compound & symmetry & case & theory & remark & result \\
\hline
Cr3Si-type V3Au & - & Pt_Au, substituted fraction x = 1/8 & DFT-PBEsol & doubtful: the smearing may have much effect on the result & spin polarization near the Fermi level 2.09 %; largest local magnetic moment (spin contribution) 0.124 Bohr magnetons \\
perovskite MnTiO3 & - & (100)-oriented surface, 10.6 Å thick layer & DFT-PBEsol & not the ground state & magnetic moment per atom 1.00 μB/atom \\
TaC & #194 & Mo_Ta, substituted fraction x = 1/18 & DFT-r2SCAN & - & substitutional energy 0.96 eV \\
WSSe & #51 & 2D slab, layer count 2 & r2SCAN+D3(BJ) & - & ionization potential (IP) 5.29 eV \\
CaRh4P3 & #123 & neutral V_Rh, 32-atom simulation cell & DFT-HSE06 & - & density of states N(E) averaged over approximately E_F ± 0.4 eV 0.284 states/eV per atom \\
W2S5O & #139 & - & SOGGA & - & bulk elastic modulus 120 GPa \\
HfZrTi2Pd4Cu4Al4 & #121 & - & DFT-HSE06 & - & density of states N(E) averaged over approximately E_F ± 0.4 eV 0.316 states/eV per atom \\
NbCoAl5 & #123 & neutral V_Co, 28 atoms per supercell, pure elements as reference & OFR2 & doubtful: it includes the strain energy of another functional's geometry & energy of formation 2.03 eV \\
Fe6IrGa & #166 & - & BLYP & - & density of states N(E) averaged over approximately E_F ± 0.4 eV 0.907 states/eV per atom; spin polarization near the Fermi level -15.88 %; largest local magnetic moment (spin contribution) 2.397 Bohr magnetons \\
TaRhAl2 & #123 & Ti_Ta, substituted fraction x = 1/8 & MS0 & - & density of states N(E) averaged over approximately E_F ± 0.4 eV 0.309 states/eV per atom \\
Sc6Bi2SbSe3 & #12 & - & r2SCAN+D3(BJ)+SOC & - & mean atomic volume 22.8 Å³/atom \\
α-Ge3N4 & - & - & optPBE-vdW & - & calculated largest gap near E_F 2.320 eV; calculated energy separation between the highest filled and lowest empty states 2.320 eV \\